Computed values

HSE06 predicts that a neutral potassium vacancy (V_K) in KTlTe5 (Cm, no. 8) (28-atom supercell) has a density of states within about 0.4 eV of the Fermi level of 0.331 states/eV per atom.

HSE06 gives an Y2IrNi(010) slab (Amm2, no. 38) (film 5.8 angstroms in thickness) a work function of 3.61 eV.

CAM-B3LYP gives BaMgBi2O5 (Immm, no. 71) a theoretical band gap of 5.42 eV.

MS2 gives Ge5Si (P-1) a theoretical widest gap near the Fermi level of 0.694 eV and a theoretical gap between filled and empty levels of 0.694 eV.

HSE06 gives a Sr8Ag(100) slab (I4/mmm, no. 139) (film 20.5 angstroms in thickness) (remark: doubtful: it includes the strain energy of another functional's geometry) a surface energy of 0.30 J/m2.

HSE06 predicts that Bi substituting for Pt in Sn3PtS3Se5 (P3m1) (1 in 4) (remark: doubtful) has a theoretical widest gap near the Fermi level of 0.361 eV, a net spin moment of the cell of 0.500 μB and a largest spin moment on one atom of 0.061 μB.

r2SCAN gives Pd substituting for Ni in Rh3NiZn4 (P4/mmm) (1 in 4) a lattice constant a of 2.975 Å, a lattice constant c of 11.78 Å, a mean distance from the doped site to its 8 nearest neighbours of 2.567 Å and a change in volume per atom of 1.166 %.

r2SCAN predicts that HfZr2C3 (P-3m1, no. 164) has a density of states within about 0.2 eV of the Fermi level of 0.128 states/eV per atom.

PBEsol predicts that Ga substituting for Sn in Rb2SnAs2 (Ibam) (25% Ga) (remark: doubtful: the cells may be in different spin or electronic states, so their differences needn't come from the stated change) has a theoretical widest gap near the Fermi level of 0.838 eV and a theoretical gap between filled and empty levels of 0.000 eV.

PET-OMAD-S (machine-learned potential) predicts that Y8C2Se3S (C2/m, no. 12) has a volume of 23.8 Å³/atom.

LDA gives a Pb3SSeTe(100) slab (C2/m, no. 12) (film 19.5 angstroms in thickness) an electron affinity of 4.13 eV.

HSE06 predicts that TaNb3W4 (Pmmm) has an energy of formation of -0.05 eV/atom.

r²SCAN+SOC predicts that Sc2AsSe (R-3m, no. 166) (remark: doubtful: it includes the strain energy of another functional's geometry) has an energy of formation of -1.78 eV/atom.

PBEsol gives NiAuIn4 (P4/mmm, no. 123) an energy of formation of -0.20 eV/atom.

HSE06 gives a neutral H interstitial in HfMoAs (P31m) (27-atom cell) a density of states within about 0.4 eV of the Fermi level of 0.239 states/eV per atom.

PBEsol predicts that the (11-20) surface of GaAl3AsSb3 (P3m1) (6.4 Å film) has an ionization energy of 5.06 eV.